Calculated properties

compound; space group; case; method; DOS near EF (about ±0.2 eV) [states/eV per atom]; spin polarization around the Fermi energy [%]; largest on-site spin moment [Bohr magnetons]; energy relative to the unstrained structure [meV/atom]; σ (uniaxial, tension positive) [GPa]
sodium molybdenum chloride NaMoCl6; R-3, no. 148; ε_[0001] = +2%, uniaxial; r2SCAN; 0.596; 100; 0.838; 0.593; 0.382